Calculated properties

1. gas-phase dissociative ionization e⁻ + Si(NMe2)3(OEt) → Si(NMe2)2(OEt) + NMe2⁺ (rearranged) + 2 e⁻: B2GP-PLYP-D3(BJ)//ωB97X-D3(BJ) (remark: not checked against measurements) minimum energy thermochemically required for the reaction at 0 K 10.00 eV
2. gaseous Nb(O)H(OiPr)2, name: hydridodiisopropoxooxoniobium: binary-encounter-Bethe (BEB) theory on G0W0 levels//ωB97X-D3(BJ) (remark: not checked against measurements) Maxwellian electron-impact ionization rate coefficient at T_e = 2 eV 4.2e-16 m³/s, Maxwellian electron-impact ionization rate coefficient at T_e = 3 eV 4.1e-15 m³/s, Maxwellian electron-impact ionization rate coefficient at T_e = 5 eV 3.1e-14 m³/s, Maxwellian electron-impact ionization rate coefficient at T_e = 10 eV 1.7e-13 m³/s
3. HfO₄Zr in Pc, O interstitial (Oᵢ), net magnetization 1 μB (q = -1), 0 μB (q = -2): DFT-HSE06 (remark: one charge is never the lowest (negative U)) (2−/−) charge transition level above the VBM 1.75 eV, (2−/−) charge transition level below the CBM 3.87 eV
4. zinc-blende GeSi in F-43m, F–B defect pair (Fᵢ–B_Ge), an ordered alloy, charge -1, spin 1/2, about Cs symmetry, nucleus: Si with 4 Ge at 2.39 to 2.40 Å, 5.51 Å from the atom with the most spin: r²SCAN on HSE06 geometries (remark: this charge is never the stable one; probably depends on the cell's size) Voronoi atomic spin population ρ 0.035 electrons